1. Ru growth on Ru(10$\bar{1}$1) by thermal ALD with alternating pulses of Ru(acac)2(CO)$_{2}$ and B$_{2}$H$_{6}$, doses: 10 Pa for 2 s then 100 Pa for 10 s, with 5 s purges, acac: acetylacetonate: a mean-field microkinetic model on r2SCAN+rVV10//rev-vdW-DF2 (worse than guessing on published processes) (remark: this model missed its lab check; the precursor already loosens a ligand as it lands; the model has no sink for the precursor's carbon, so any that stays limits growth; no growth of Ru, with solid B2O3 favoured; that may be false, as this functional puts deposition too far uphill) net Ru growth per cycle at 100 °C 0.00 atoms/nm²
2. second activated complex formed as HF breaks the Si–N bond of SiF$_{3}$–N(SiH$_{3}$)$_{2}$ (a cluster mimicking silicon nitride) in aqueous medium, 6 further explicit waters, etchant at 1 mol/L, associative path; at this point: Si-O forms: ωB97M-V/SMD//B3LYP-D4 Si–N(leaving group) Wiberg bond index 0.69, IAO atomic charge at the Si centre 1.97 e, IAO atomic charge on the departing N atom -1.32 e, Wiberg bond order of the Si–O bond being formed 0.10
3. amorphous In-Ga-Zn oxide (In:Ga:Zn = 2:1:3), In atom (neighbours O at 2.07, 2.20, 2.25 and 2.36 Å; H at 1.76 Å; nearest metal In at 3.29 Å; 1.76 Å from the defect) at an O vacancy holding two H (charge 0; as two H on metals; the missing O was bonded to 3 In and 1 Zn; nearest metals In at 2.0 Å, Zn at 2.3 Å, In at 2.5 Å, In at 2.5 Å and Zn at 2.6 Å): DFT (r2SCAN) (remark: not checked against measurements; a learned potential made the glass; with the core hole its sign may differ) In 1s XPS binding energy shift (initial-state approximation) referenced to the mean of all In sites in the defect-free film 0.49 eV, initial-state ΔBE(In 1s) vs. the same atom without the defect 0.25 eV
4. organosilicate glass (SiCOH) with one methyl group to each Si (modelled as Si22C22O33H66), reaction Si-CH3 + HBr → Si-Br + CH4 of one molecule with one Si-CH3 bond, at one 1.84 Å bond picked as typical, with the attacked Si bonded to O at 1.63, O at 1.63, O at 1.63 and C at 1.84 Å, and the leaving C to 3 H and 1 Si at angles of 111°, 111° and 111° to the bond: transition-state theory on r2SCAN+rVV10 (remark: not checked against measurements; the glass is a bond-switching model; no tunnelling or back reaction) log10 prefactor (s⁻¹, incl. ZPE term, 900 °C) 12.9